Simulation summary

wurtzite GaN, As_{N} center, charge +1, spin 1/2, about C1 symmetry, nucleus: Ga with 3 N at 1.92 to 1.93 Å and 1 As at 2.29 Å, 2.29 Å from the atom with the most spin; r2SCAN on HSE06 geometries; ⁶⁹Ga quadrupole coupling constant 15.9 MHz; Voronoi spin population of the atom -0.002 electrons
InGaZnO4 [P2/m], interstitial O, Ga and Zn ordered in rows, charge +1, spin 1/2, about Cs symmetry, nucleus: Ga with 5 O at 1.87 to 2.04 Å, 2.04 Å from the atom with the most spin; DFT-HSE06 (remark: the state is in doubt); ⁶⁹Ga quadrupole coupling constant 7.14 MHz; electric field gradient asymmetry parameter 0.23; Voronoi spin population of the atom -0.001 electrons; s-orbital spin population in the atom's PAW sphere -0.001 electrons; site-projected net spin of p character (PAW sphere) -0.002 electrons
β-Ga2O3 [C2/m], interstitial O, charge -1, spin 1/2, about Ci symmetry, nucleus: Ga with 4 O at 1.83 to 1.91 Å, 4.58 Å from the atom with the most spin, mean of 2 alike; r2SCAN on HSE06 geometries (remark: this charge is never the stable one); ⁶⁹Ga quadrupole coupling constant 25.8 MHz; Voronoi spin population of the atom 0.001 electrons